Calculated properties

At the DFT-r2SCAN level, the (11-20) H₆NiSr surface (R-3m, rhombohedral) (11.6 Å film) shows an ionization potential of 5.83 eV.
At the r²SCAN+rVV10 level, a 2D slab of HIOPb (C2/m, monoclinic) (1 layer) shows an ionization potential of 5.96 eV.
At the PBEsol+D3(BJ) level, the (110) surface of BaMgH4 (Cmcm) (3.9 Å film) shows an ionization potential of 4.56 eV.
At the DFT-PBEsol level, the (100) ordered Mg₀.₈Zn₀.₂Se surface (I-4m2, tetragonal) (6.2 Å film) shows an ionization potential of 5.85 eV.
At the DFT (LDA) level, the (010) Ga₂SSeTe surface (Cm, monoclinic) (9.7 Å film) shows an ionization potential of 5.68 eV.
According to DFT (LDA), a 2D slab of ClHgTe (P-1, triclinic) (1 layer) has an ionization potential of 5.64 eV.
At the HSE06+D3(BJ) level, a 2D slab of gold(I) iodide (C2/m, monoclinic) (4 layers) shows an ionization potential of 5.40 eV.
At the r²SCAN+D3(BJ) level, a 2D slab of ordered Hf₀.₂₅Zr₀.₇₅S₂ (P2/m, monoclinic) (1 layer) shows an ionization potential of 6.77 eV.
According to DFT-HSE06, the (110) cadmium cyanamide surface (I-42d, tetragonal) (3.4 Å film) has an ionization potential of 6.12 eV.
According to DFT-r2SCAN, a 2D slab of HRhS₂ has an ionization potential of 5.72 eV.
According to r²SCAN+D3(BJ)-ATM, the (11-20) ordered Rb₀.₅K₂.₅P surface (P3m1, trigonal) (14.1 Å film) has an ionization potential of 2.16 eV.
According to rSCAN, the (100) surface of In5P3As2 (C2) (18.8 Å film) has an ionization potential of 4.63 eV.
According to HISS, the (11-20) BInP₂ surface (R3m, rhombohedral) (7.3 Å film) (remark: doubtful: this k-mesh is coarse for a metal) has an ionization potential of 5.73 eV.
At the MS-PBEl level, the (010) N₃ScY₂ surface (Immm, orthorhombic) (9.5 Å film) shows an ionization potential of 3.08 eV.
At the DFT-r2SCAN level, the (110) CoH₆Rb₃ surface (Fm-3m, cubic) (8.9 Å film) shows an ionization potential of 2.79 eV.
According to TASK, the (11-20) ordered Mg₀.₅Hg₀.₅S surface (R-3m, rhombohedral) (7.9 Å film) has an ionization potential of 6.34 eV.